DFT results

Crystal  Symmetry  System  Theory  Remark  Result
Pd5AuAg2  Pbam  -  r2SCAN meta-GGA  -  lattice constant a 5.618 Å; lattice constant b 11.24 Å; lattice constant c 3.993 Å
In3Ga3SSe5  Cm  2D sheet, 2 layers  HISS  doubtful  electron affinity 3.9 eV
ZrOTe  P4/nmm  2D sheet, 1 layer  r2SCAN+rVV10  -  formation energy -2.4 eV/atom
SrBi2O4  R-3m  2D sheet, 1 layer  rVV10  doubtful: two programs disagree under rVV10  electron effective mass 2.39 m_e
Cd5HgSe4Te2  Cm  neutral Se vacancy (site 4 of 4), 36-atom cell  HSE06 hybrid DFT  -  mean outward shift of the defect site's first shell of neighbours -0.014 Å; largest shift of a host atom 0.729 Å
CuI2Br  P21/m  -  r2SCAN meta-GGA  -  formation energy -0.4 eV/atom
ordered Nb0.75Ta0.25  Fmmm  -  SG4  -  volume 18 Å³/atom
Mo2V2S7Te  P3m1  -  r2SCAN+D3(BJ)  -  lattice constant a 3.216 Å; lattice constant c 24.69 Å